InN, Mg_{i} by DD-RSH-CAM + a hydrogenic model with r2SCAN's band mass (remark: an unsure finite-size correction; a lower state may be missing; this method missed its lab check) => double donor level (2+/1+) above E_v 0.66 eV, double donor level (2+/1+) below E_c 0.02 eV, donor level (1+/0) above E_v 0.68 eV, donor ionization energy (1+/0) 0.00 eV
Re_Mo + H adatom pair in a suspended 2H-MoS2 monolayer by r2SCAN+rVV10 + SOC (remark: such values missed their lab check) => double donor level (2+/1+) above E_v -0.08 eV, double donor level (2+/1+) below E_c 1.81 eV, CTL (+2/+1) w.r.t. vacuum -6.20 eV, donor level (1+/0) above E_v 0.48 eV, donor ionization energy (1+/0) 1.25 eV, CTL (+1/0) w.r.t. vacuum -5.65 eV
YAl3N4 (space group Cm), Mo on Al's site, an ordered alloy, on the 2a site with 4 N neighbours at a mean 1.95 Å by hybrid DFT (HSE06) (remark: less sure for a partly filled d or f shell; the host's gap may be too narrow) => acceptor ionization energy (0/1−) 3.46 eV, acceptor level (0/1−) below E_c 0.28 eV
interstitial La impurity in hydrogenated silicon carbonitride dielectric (amorphous SiCN:H, [H] = 39 at.%), most stable site in each amorphous cell, cell-averaged by DFT (r2SCAN) (remark: not checked against measurements; the glass is a bond-switching model) => transition level (3+/1+) above E_v 0.47 eV, donor level (1+/0) above E_v 2.65 eV
polar orthorhombic ZrO2, Ti_{i} by r2SCAN with HSE06 band edges (remark: a lower state may be missing; less sure for a partly filled d or f shell; a charge may not be stable; the host's gap may be too narrow) => double donor level (2+/1+) above E_v 3.95 eV, double donor level (2+/1+) below E_c 1.55 eV, donor level (1+/0) above E_v 4.12 eV, donor ionization energy (1+/0) 1.38 eV
HfSiO4 (space group I4_1/amd, No. 141), P_{i} by G₀W₀@r2SCAN + r2SCAN relaxation energies (remark: a lower state may be missing; the host's gap may be too narrow; not converged with the cell's size; not checked against measurements) => transition level (1−/3−) above E_v 5.78 eV
InAl7N8 (space group Cm, No. 8), Na_{i}, atomically ordered alloy by HSE06 + a hydrogenic model with r2SCAN's band mass (remark: a lower state may be missing; the host's gap may be too narrow; this method missed its lab check) => donor level (1+/0) above E_v 4.50 eV, donor ionization energy (1+/0) 0.05 eV
AlSb, Ge_{Sb} by r2SCAN+rVV10 with HSE06 band edges + a hydrogenic model with r2SCAN's band mass (remark: spin-orbit coupling matters here, and is left out; this method missed its lab check) => acceptor ionization energy (0/1−) 0.06 eV, acceptor level (0/1−) below E_c 1.70 eV
ferroelectric orthorhombic HfO2, O_{i}-O_{i} complex, lowest-energy configuration for each charge state by hybrid DFT (HSE06) (remark: not checked against measurements) => transition level (0/2−) above E_v 2.28 eV, pressure dependence of the (0/-2) level above E_V, d(E_T − E_V)/dP 4 meV/GPa, d(E_C − E_T)/dp, 0/-2 level 5 meV/GPa
anatase (TiO2), F_{i} by r2SCAN with HSE06 band edges (remark: a lower state may be missing; the host's gap is unsure; the carriers probably lie mostly on the host's atoms; the guest may have taken a host atom's site) => double donor level (2+/1+) above E_v 0.73 eV, double donor level (2+/1+) below E_c 2.90 eV, transition level (1+/1−) above E_v 2.19 eV, transition level (1+/1−) below E_c 1.45 eV
ZnTe, Si_{i} by G₀W₀@r2SCAN + r2SCAN+rVV10 relaxation energies (remark: a lower state may be missing; spin-orbit coupling matters here, and is left out; not converged with the cell's size; not checked against measurements) => transition level (2+/0) above E_v 1.35 eV
2H-MoSe2 (space group P63/mmc), Re on Mo's site by DD-RSH-CAM (remark: spin-orbit coupling matters here, and is left out; less sure for a partly filled d or f shell) => donor level (1+/0) above E_v 0.92 eV, donor ionization energy (1+/0) 0.46 eV